{"compound": "triclinic C₈H₆BrN", "space_group": "P1̄", "method": "rVV10", "hole mass (harmonic mean over directions) [m_e]": 2.642}